MS-B86bl gives CuO (P42/mmc, tetragonal) a mean density of states in a window of roughly ±0.2 eV centred on EF of 0.535 states/eV per atom and an average vF of 3.086 10⁵ m/s. MVS predicts that V5Pt (Cmmm) has a mean density of states in a window of roughly ±0.2 eV centred on EF of 0.802 states/eV per atom. WC gives TiNi2 (Fd-3m, cubic) (+1.6% strain along the [001] axis, no transverse cell relaxation) a mean density of states in a window of roughly ±0.2 eV centred on EF of 1.356 states/eV per atom. PBEsol gives Sn3MnO (Pm-3m, cubic) a formation energy of -0.02 eV per atom. MS1 gives GaB3As3P (P3m1, trigonal) a cell volume per atom of 15.2 Å³/atom. r2SCAN+SOC gives Ti2HfC (P63/mmc, hexagonal) a formation energy of -0.54 eV per atom. r2SCAN gives ordered Mg0.25Cd0.75S (P-43m, cubic) (-1.6% biaxial strain parallel to (001)) (remark: without LO-TO splitting) a highest Γ-point phonon frequency of 341 cm-1. BEEF-vdW gives ordered Cd0.25Hg0.5Zn0.25Te (Amm2, orthorhombic) a theoretical band gap of 0.00 eV. r2SCAN predicts that CdBe3SeTe3 (R3m, rhombohedral) (pressurized to 2 GPa) has a lowest zone-center optical phonon frequency (negative if imaginary) of 37.10 cm-1, an average high-frequency dielectric constant of 6.812, a zero-frequency electronic refractive index (directional average) of 2.610 and a birefringence Δn (ne − no) of 0.062. r2SCAN+rVV10 gives MgLu2CoO6 (R-3, rhombohedral) a cell volume per atom of 10.3 Å³/atom. BEEF-vdW gives SnSb2Te4 (R-3m, rhombohedral) ((0001) plane strained biaxially by +2.4%, remaining dimensions unchanged) a theoretical smallest valence-to-conduction band gap at the same k-point of 0.449 eV. rev-vdW-DF2 predicts that Ba2CoAuN (P4/mmm, tetragonal) (pressurized to 4.5 GPa) has a mean density of states in a window of roughly ±0.2 eV centred on EF of 0.448 states/eV per atom.